Simulation summary

Calculations on N2H8CrF6 in P-3m1 with r2SCAN+U+rVV10 yield an E_VBM − E_VBM(opposite spin) of 1.59 eV and a CBM offset between the two spin channels of 1.50 eV. Calculations on Ba6Ni7F26 in Immm with r2SCAN+U yield an E_VBM − E_VBM(opposite spin) of 0.15 eV and a CBM offset between the two spin channels of 0.16 eV. With r2SCAN+U, we obtain for CrLi3O4 in Pc an E_VBM − E_VBM(opposite spin) of 2.38 eV and a CBM offset between the two spin channels of 0.90 eV. With r2SCAN+U, we obtain for V4KO8 in C2/m an E_VBM − E_VBM(opposite spin) of 2.07 eV and a CBM offset between the two spin channels of 0.94 eV. Calculations on TiNpAcO6 in P312 with r2SCAN+U yield an E_VBM − E_VBM(opposite spin) of 1.31 eV and a CBM offset between the two spin channels of 0.66 eV. Calculations on PuAgK2Cl6 in P21/c with r2SCAN+U yield an E_VBM − E_VBM(opposite spin) of 0.62 eV and a CBM offset between the two spin channels of 1.64 eV. With DFT (r2SCAN), we obtain for K2NiFe(CN)6 in Fm-3m an E_VBM − E_VBM(opposite spin) of 0.02 eV and a CBM offset between the two spin channels of 0.99 eV. With r2SCAN+U+rVV10, we obtain for Tutton salt (NH4)2Be2NiF8·6H2O an E_VBM − E_VBM(opposite spin) of 0.37 eV and a CBM offset between the two spin channels of 0.20 eV. Calculations on NaCa2EuF8 in I4/mmm with DFT (r2SCAN) yield an E_VBM − E_VBM(opposite spin) of 1.33 eV and a CBM offset between the two spin channels of 3.80 eV. Calculations on TiCdYbSbO7 in Imma with DFT (r2SCAN) yield an E_VBM − E_VBM(opposite spin) of 0.43 eV and a CBM offset between the two spin channels of 2.14 eV. With r2SCAN+U, we obtain for Ce2BaO4 in Pnma an E_VBM − E_VBM(opposite spin) of 3.04 eV and a CBM offset between the two spin channels of 0.14 eV. With r2SCAN+U, we obtain for NpCoBa2O6 in Fm-3m an E_VBM − E_VBM(opposite spin) of 0.07 eV and a CBM offset between the two spin channels of 0.21 eV. With r2SCAN+U, we obtain for Ti7O13 in P-1 an E_VBM − E_VBM(opposite spin) of 0.17 eV and a CBM offset between the two spin channels of 0.06 eV. With r2SCAN+U, we obtain for TlMnF4 in C2/c an E_VBM − E_VBM(opposite spin) of 0.77 eV and a CBM offset between the two spin channels of 1.89 eV. Calculations on PuCe2Rb3Te6 in C2/m with r2SCAN+rVV10 yield an E_VBM − E_VBM(opposite spin) of 0.37 eV and a CBM offset between the two spin channels of 0.55 eV. With r2SCAN+U, we obtain for NaNpVCl6 in P-31c an E_VBM − E_VBM(opposite spin) of 2.32 eV and a CBM offset between the two spin channels of 0.73 eV. With r2SCAN+rVV10, we obtain for RuPbCsBr6 in C2 an E_VBM − E_VBM(opposite spin) of 0.25 eV and a CBM offset between the two spin channels of 1.01 eV. Calculations on V(BF4)2 in C2/c with r2SCAN+U yield an E_VBM − E_VBM(opposite spin) of 4.21 eV and a CBM offset between the two spin channels of 0.94 eV. Calculations on Cr2LiAsO6 in R3 with r2SCAN+U yield an E_VBM − E_VBM(opposite spin) of 1.46 eV and a CBM offset between the two spin channels of 0.45 eV. Calculations on C12H14N4NiO6 in P-1 with r2SCAN+rVV10 yield an E_VBM − E_VBM(opposite spin) of 0.39 eV and a CBM offset between the two spin channels of 0.02 eV. With r2SCAN+U, we obtain for double perovskite UMnSr2O6 an E_VBM − E_VBM(opposite spin) of 1.57 eV and a CBM offset between the two spin channels of 0.14 eV. Calculations on CeAg2NaCl6 in P21/c with r2SCAN+U yield an E_VBM − E_VBM(opposite spin) of 0.88 eV and a CBM offset between the two spin channels of 0.50 eV. With r2SCAN+U+rVV10, we obtain for MoVO5 in P1 an E_VBM − E_VBM(opposite spin) of 1.58 eV and a CBM offset between the two spin channels of 0.13 eV. With r2SCAN+rVV10, we obtain for EuRb2Cl5 in Pnma an E_VBM − E_VBM(opposite spin) of 0.12 eV and a CBM offset between the two spin channels of 4.11 eV. Calculations on Cu2Cl3 in Cc with r2SCAN+U yield an E_VBM − E_VBM(opposite spin) of 0.37 eV and a CBM offset between the two spin channels of 3.45 eV. Calculations on MgAg5Cl12 in C2/m with r2SCAN+rVV10 yield an E_VBM − E_VBM(opposite spin) of 0.08 eV and a CBM offset between the two spin channels of 0.07 eV. Calculations on Y2CeLi3Se6 in C2/m with DFT (r2SCAN) yield an E_VBM − E_VBM(opposite spin) of 1.28 eV and a CBM offset between the two spin channels of 0.07 eV. With r2SCAN+rVV10, we obtain for BiHgEuK in F-43m an E_VBM − E_VBM(opposite spin) of 0.50 eV and a CBM offset between the two spin channels of 0.27 eV. Calculations on VO2 in Cc with r2SCAN+U yield an E_VBM − E_VBM(opposite spin) of 1.68 eV and a CBM offset between the two spin channels of 0.87 eV. Calculations on PaCrF6 in I4/mmm with r2SCAN+U yield an E_VBM − E_VBM(opposite spin) of 5.68 eV and a CBM offset between the two spin channels of 0.69 eV. With r2SCAN+U, we obtain for LiFeV(P2O7)2 in P1 an E_VBM − E_VBM(opposite spin) of 0.55 eV and a CBM offset between the two spin channels of 0.85 eV. Calculations on CrTl2KCl6 in P21/c with r2SCAN+U+rVV10 yield an E_VBM − E_VBM(opposite spin) of 0.14 eV and a CBM offset between the two spin channels of 1.20 eV.